- WPt₆Ag (space group P4/mmm, No. 123): AM05 electronic density of states near the Fermi level (within about 0.4 eV) 0.718 states/eV per atom